formula  symmetry  functional  calculated absorption onset energy minus bandgap [eV]  direct absorption onset at α = 10 μm⁻¹ [eV]  linear absorption coefficient (direct transitions, 589 nm) [per μm]  η_max of an ideal 0.5 μm thick solar cell (direct transitions only) [%]
Pa2LiNa3Te6  C2/m, #12  r2SCAN+rVV10 shifted to the HSE06 gap  0.01  3.48  0.00  11.0
Fe2BaKBr8  P1, #1  r2SCAN+U+rVV10 shifted to the HSE06 gap  0.91  3.24  0.00  6.2
CaAcPH2  Cmcm  r2SCAN shifted to the HSE06 gap  0.43  2.42  5.3  23.1
Al2GeS  I-42d  r2SCAN shifted to the HSE06 gap  0.57  2.78  0.00  11.3
CuFeCs2H6  P-3m1, #164  r2SCAN shifted to the HSE06 gap  0.22  2.86  0.00  8.3
ZrLi2Rb2S4  C2/m, #12  r2SCAN shifted to the HSE06 gap  0.09  3.48  0.00  14.7
NbRb2I2Cl4  Fmmm, #69  r2SCAN+rVV10 shifted to the HSE06 gap  0.42  2.95  0.026  5.3
ZrBaSe3  Pnma, #62  r2SCAN+rVV10 shifted to the HSE06 gap  0.47  2.38  5.2  21.4
CsRbCa2Sb2  P4mm  r2SCAN+rVV10 shifted to the HSE06 gap  0.27  2.72  0.00  11.3
HfAg2KF8  P-1, #2  r2SCAN shifted to the HSE06 gap  0.01  1.27  3.5  21.6
Ga2TeSe4  I4/m, #87  r2SCAN+rVV10 shifted to the HSE06 gap  0.34  2.69  0.00  10.1
CoPd2O6  P-31m  r2SCAN+U+rVV10 shifted to the HSE06 gap  0.09  2.72  0.00  10.1
TlCuThTe3  Cmcm  r2SCAN+rVV10 shifted to the HSE06 gap  0.31  2.56  2.1  20.9
WRb2I2Cl4  I4/mmm, #139  r2SCAN+U+rVV10 shifted to the HSE06 gap  1.88  3.35  0.15  3.7
TiCoMg30O32  P4/mmm, #123  r2SCAN+U shifted to the HSE06 gap  0.41  2.84  0.00  3.3
NiCuSbSe3  P212121, #19  r2SCAN shifted to the HSE06 gap  0.21  1.52  57  28.4